DFT results

Crystal, Case, Method, Remark, Vacuum work function [eV]
Ga2Mn2Se5, two-dimensional crystal, PBEsol+SOC, not the ground state, 4.09
SnGeTe2, "sheet, two layers, parallel, Sn over a deeper Te", vdW-DF2, doubtful, 4.92
NbSeTe, "two-dimensional crystal, 2L, θ = 180°, Se-over-hollow registry", r2SCAN+rVV10, doubtful, 5.22
NiTe, "sheet, two layers, parallel, Te over a deeper Te", vdW-DF2, doubtful, 5.00
SnAsSe3, "two-dimensional crystal, 2L, θ = 180°, Se aligned over a deeper Se atom", rev-vdW-DF2, -, 5.32
tantalum(IV) sulfide, "two-dimensional crystal, bilayer, one layer rotated by 180°, S directly above Ta", LDA, -, 6.22
BiHfTe, "two-dimensional crystal, bilayer, one layer rotated by 180°, Te directly above Hf", r2SCAN+D3(BJ), -, 4.68
Ge2SeTe, "two-dimensional crystal, bilayer, one layer rotated by 180°, Se directly above Te", rev-vdW-DF2, doubtful, 3.68